DFT results

At the r2SCAN level, the (110) surface of fluorite-type CoSi2 [Fm-3m] (no spin) shows a surface energy of 1.96 J/m2. At the r2SCAN level, AsBaHf$_7$O$_{16}$(1$\bar{2}$0) [#1] shows a surface energy of 0.89 J/m2. At the r2SCAN level, AgAu$_{31}$S$_{16}$(01$\bar{1}$2) [#166] shows a surface energy of 0.44 J/m2. According to r²SCAN+rVV10, AlLa$_3$O(110) [#221] has a surface energy of 1.31 J/m2. According to r²SCAN+rVV10, B$_6$CLi(031) [#38] (remark: may be polar) has a surface energy of 3.21 J/m2. At the r2SCAN level, a (001)-oriented Zr4CoAg surface [P4/mmm, #123] shows a surface energy of 1.34 J/m2. According to r²SCAN+rVV10, La$_4$Mg(001) [#139] has a surface energy of 0.90 J/m2. At the r2SCAN level, CuPt$_7$(110) [#225] shows a surface energy of 1.98 J/m2.